We ran transition-state theory on PBE0-D3(BJ)//ωB97M-V on the gas-phase reaction Zr(MeCp)Et3 → Zr(MeCp)HEt2 + C2H4 (remark: not checked against measurements; the saddle lies below the separated products) and found that its log10 of the first-order rate coefficient at the high-pressure limit, in s⁻¹, at 200 °C is 0.4, its log10 of the first-order rate coefficient at the high-pressure limit, in s⁻¹, at 300 °C is 2.6 and its log10 of the first-order rate coefficient at the high-pressure limit, in s⁻¹, at 400 °C is 4.1.
We ran PBE0-D3(BJ) on the gas-phase reaction GaH2(OEt) → GaH2(OH) + C2H4 (remark: not checked against measurements) and found that its ΔH‡_298K for a single step is 256.4 kJ mol⁻¹ and its ΔS‡ (298 K, 1 bar), one step is 0 J/(mol K).
When an O atom (bonded to 3 In and 1 Zn; 2.47 Å from the defect) at interstitial H (charge -1; as a hydroxyl; nearest metals Zn at 2.2 Å, In at 2.5 Å, In at 2.7 Å, Ga at 3.3 Å and Ga at 3.3 Å) in amorphous multicomponent oxide with In, Ga and Zn cations in a mole ratio of 3:1:2 is calculated with HSE06 on r2SCAN geometries (remark: such values missed their lab check; a learned potential made the glass; the structure isn't a minimum in HSE06; it may ionize in a larger cell; metals trap two of the electrons, and in HSE06 such forms are almost never as stable as charge +1; includes a lasting rearrangement of the glass), the NQCC C_Q for ¹⁷O is 2.06 MHz.
We ran r2SCAN+rVV10 on a lone copper adatom at an A step on Cu(111) whose edge has tantalum in every second site (remark: the added element's arrangement is assumed) and found that its nearest-neighbour distance to Cu at the foot of the step is 2.35 Å, its AIM atomic charge at the step's foot is -0.13 e and its magnitude of the Hirshfeld spin moment at the step's foot is 0.00 μB.
When In_Ga at the inversion domain boundary with the IDB* structure on the (10-10) plane in GaN (P63mc, No. 186) (charge state 0) is calculated with PBEsol on r2SCAN geometries (remark: not checked against measurements), the E_seg at the site nearest the fault plane, negative for binding is 0.017 eV and the E_seg at the most stable site near the fault, negative for binding is -0.006 eV.
We ran r2SCAN-D4/SMD//B3LYP-D4 on aqueous-phase Si–N bond breaking by HF in silicon nitride modeled by the Si(NH2)2(OH)-NH2 cluster (3 extra explicit H2O, [etchant] = 1 M, associative pathway) (remark: this method missed its lab check) and found that its Gibbs energy change ΔG for forming the prereaction complex from the separated reactants at 25 °C is -18.2 kJ mol⁻¹, its free energy of the Si–F bond-forming transition state TS1 relative to the isolated reactants at 25 °C is 6.2 kJ mol⁻¹, its relative Gibbs energy of intermediate 1 (adduct, 25 °C, separated reactants = 0) is -54.6 kJ mol⁻¹, its ΔG of the second intermediate vs. separated reactants (adduct, 25 °C) is -54.0 kJ mol⁻¹, its ΔG_TS2 relative to the free reactants (Si-N breaking, T = 25 °C) is -37.4 kJ mol⁻¹ and its relative Gibbs energy of the post-reaction complex (25 °C, separated reactants as zero) is -100.1 kJ mol⁻¹.
When gaseous AlMe3(AsH3) (name: (arsine)trimethylaluminium) is calculated with PBE0-D3(BJ)//ωB97X-D3(BJ) (remark: not checked against measurements), the IE_v is 8.92 eV, the adiabatic ionisation energy is 8.08 eV, the adiabatic electron affinity (AEA) with the anion as a loose complex of fragments is 0.42 eV and the negative-ion vertical detachment energy (ion made up of loosely held fragments) is 2.67 eV.
When the gas-phase dissociative ionization e⁻ + SiEt → Si⁺ + C2H5 + 2 e⁻ is calculated with ωB97M-V//ωB97X-D3(BJ) (remark: not checked against measurements), the thermochemical threshold at 0 K is 10.73 eV.
We ran LAK on Pt3Sb (I4/mmm, No. 139) (r2SCAN-relaxed structure) and found that its average Fermi velocity is 4.84 ×10⁵ m/s.
We ran scalar-relativistic r2SCAN on the Sc + Ir system (two neutral atoms in free space) (lowest electronic state found, unrestricted calculation) and found that its ⟨S²⟩ value at R = 0.3 Å is 6.01, its ⟨S²⟩ value at R = 0.35 Å is 2.01, its ⟨S²⟩ value at R = 0.4 Å is 2.01, its ⟨S²⟩ value at R = 0.45 Å is 2.02, its ⟨S²⟩ value at R = 0.5 Å is 2.01 and its ⟨S²⟩ value at R = 0.6 Å is 2.00.
We ran binary-encounter-Bethe (BEB) theory on Hartree-Fock orbitals with an ωB97M-V threshold on gaseous MoS (name: molybdenum monosulfide) (remark: not checked against measurements; its ionization threshold is unsure; Hartree-Fock's electronic state may differ from DFT's) and found that its total EI cross section (50 eV) is 9.67 Å², its total EI cross section (70 eV) is 9.67 Å², its total EI cross section (100 eV) is 9.05 Å², its total EI cross section (200 eV) is 6.87 Å², its total EI cross section (500 eV) is 3.92 Å² and its total EI cross section (1000 eV) is 2.35 Å².
We ran r2SCAN meta-GGA on the Σ51 (117)[1-10] symmetric tilt grain boundary in diamond-cubic Ge (remark: not checked against measurements; may depend on the cell's size) and found that its W_sep referenced to bulk-cut surfaces after relaxation is 2.25 J/m2.